Computed values

At the HSE06 level, the (Si<sub>Al</sub>–La<sub>Al</sub>) defect complex in alpha-aluminum oxide in R-3c (lowest formation energy configuration for each q) (remark: not checked against measurements) shows a relaxation volume (charge -1, Fermi level at the valence band top) of 28.3 Å³, a relaxation volume (charge -1, Fermi level at the conduction band bottom) of 20.1 Å³, a slope of the formation energy with tensile biaxial strain in the (001) plane (charge -1, Fermi level at the valence band top) of -931 meV/%, a slope of the formation energy with tensile strain under uniaxial stress along [100] (charge -1, Fermi level at the valence band top, minimum over orientations) of -356 meV/% and a slope of the formation energy with tensile strain under uniaxial stress along [100] (charge -1, Fermi level at the valence band top, maximum over orientations) of -289 meV/%.